Na<sub>2</sub>Ba<sub>2</sub>UO<sub>2</sub>S<sub>4</sub> in P-1, ε_[001] = +3.6%, uniaxial by DFT-r2SCAN -> direction-averaged hole mass m<sub>h</sub> (harmonic mean) 1.514 m_e
trigonal Ge<sub>2</sub>Bi<sub>2</sub>Te<sub>5</sub>, -2.4% biaxial strain in (0001), no Poisson relaxation by DFT (LDA) -> strain energy per atom 12.78 meV atom⁻¹, mean biaxial stress (tension positive) -3.038 GPa
LiTaOsSn in F-43m by DFT (LDA) -> calculated minimum direct band gap 1.549 eV
Na<sub>2</sub>MnTeO<sub>6</sub> in R3, ferromagnetic (10-11) sheets with alternating magnetization by DFT-HSE06 -> maximum atom-resolved spin moment 2.957 μ_B
Sr<sub>2</sub>BiTaO<sub>6</sub> in Amm2, in the Ba<sub>2</sub>BiTaO<sub>6</sub> lattice by HSE06@PBE -> calculated minimum direct band gap 2.606 eV
Ca2LaRuO6 in P-1 by DFT-r2SCAN -> direction-averaged hole mass m<sub>h</sub> (harmonic mean) 3.137 m_e, maximum atom-resolved spin moment 2.119 μ_B
BaFe<sub>2</sub>Se<sub>4</sub> in I4/m, under biaxial strain of +1.5% in the (001) plane by DFT (LDA) (remark: not the ground state; doubtful: the run may have ended in a false, metastable or unconverged electronic or spin state) -> spin polarization near the Fermi level -2.04 %
Pd<sub>3</sub>Ni<sub>3</sub>Cd<sub>2</sub> in Pmmm by DFT-PBEsol -> polycrystalline longitudinal elastic wave velocity v<sub>l</sub> 4.719 km/s, speed of sound (shear waves, polycrystal) 2.222 km/s, Debye characteristic temperature from elastic data 308.9 K